cadmium indium tin oxide (CdIn2SnO6) (space group P-6m2, No. 187) by DFT (PBEsol) => ΔH_f -1.34 eV per atom
cesium yttrium vanadium oxide (CsYV2O6) (space group P4/mmm, No. 123) by DFT (PBE) => ΔH_f -2.42 eV per atom
Ti3Nb2VN6 (space group Amm2) by TPSS (remark: doubtful: it includes the strain energy of another functional's geometry) => ΔH_f -1.37 eV per atom
NbVCN (space group R3m, No. 160) by DFT (LDA) => ΔH_f -1.11 eV per atom
calcium vanadium sulfide (CaVS3) (space group P4mm, No. 99), FM ordering by DFT (LDA) (remark: doubtful: it includes the strain energy of another functional's geometry) => ΔH_f -1.25 eV per atom
Zr-Sc compound Zr3Sc (space group Pm-3m, No. 221) by MACE-MPA-0 (machine-learned potential) => ΔH_f 0.03 eV per atom
Ni-Pd-Sn compound Ni3Pd3Sn2 (space group Pm, No. 6) by WC => ΔH_f -0.27 eV per atom
B2TaNbO8 (space group I-4m2, No. 119) by DFT (LDA) => ΔH_f -3.10 eV per atom
Nb-W compound NbW3 (space group Cmmm, No. 65) by DFT (PBE) (remark: doubtful: it includes the strain energy of another functional's geometry) => ΔH_f -0.03 eV per atom
Zn5S4Se (space group Cm, No. 8) by DFT (PBEsol) => ΔH_f -0.78 eV per atom
ReMoS2Se2 (space group P-6m2, No. 187) by PBE+D3(BJ) => ΔH_f -0.52 eV per atom
SnSi3O8 (space group C2, No. 5) by DFT (PBE) => ΔH_f -2.26 eV per atom